| Formula | Symmetry | Case | Method | Remark | Result |
|---|---|---|---|---|---|
| MoN2Na4O2 | P-1, triclinic | - | PBEsol | - | mean atomic volume 15 A^3/atom |
| MnPdAl2 | P4/mmm | (110) surface, 8.0 Å film | PBEsol+DMFT | - | long-time d-shell moment in the paramagnet (maximum over sites) 2.871 μB; largest instantaneous d-electron local moment 3.157 μB |
| BrISc | P21/m, monoclinic | S_Br center, sublattice concentration 1/8 | r2SCAN+D3(BJ) | - | near-Fermi-level density of states (DOS, window half-width ≈ 0.4 eV) 0.676 states/eV per atom |
| Ba2ZnSn | P21/m | (010) surface, 9.6 Å film | r2SCAN+SOC | doubtful: it includes the strain energy of another functional's geometry | γ_surf 0.6 J m⁻² |
| CSnY2 | R-3m, rhombohedral | (11-20) surface plane, slab thickness = 5.4 Å | PBEsol | - | near-Fermi-level density of states (DOS, window half-width ≈ 0.2 eV) 0.605 states/eV per atom |
| Al2MnTi | P4/mmm, tetragonal | (110) surface plane, slab thickness = 7.8 Å | PBEsol | doubtful | magnetization M 0.5 Bohr magnetons per atom |
| La3Ni7Cu2 | C2/m | - | LDA | - | near-Fermi-level density of states (DOS, window half-width ≈ 0.4 eV) 0.668 states/eV per atom |
| N2OZr2 | I4/mmm, tetragonal | (100) surface plane, slab thickness = 8.0 Å | HSE06 | - | mean distance to the closest neighbouring atom 2.003 angstrom; extent of the slab's atomic coordinates along the surface normal 5.969 angstrom; min. internuclear distance 1.956 angstrom |